Simulation summary

Calculations on Ca on C's site in 4H-SiC (space group P63mc) (4H polytype, hexagonal (h) C site, charge +2, Ca relaxed off the site) with HSE06 (remark: rough, as its electronic state depends on the k-points) yield an interatomic distance from Ca to each of its 2 nearest Si among the neighbours of Ca and of its original site of 2.36 Å, a k_stretch(Ca–Si) for the 2 nearest Si neighbouring Ca or its starting site of 13.0 eV/Å², an interatomic distance from Ca to each of its 2 nearest C among the neighbours of Ca and of its original site of 2.49 Å, a k_stretch(Ca–C) for the 2 nearest C neighbouring Ca or its starting site of 2.5 eV/Å², an interatomic distance between Ca and the 3rd through 4th nearest of the carbon atoms neighboring it or its unrelaxed position of 2.52 Å and a k_stretch(Ca–C) for the 3rd–4th closest C to Ca among those adjacent to it or to its initial site of 2.2 eV/Å².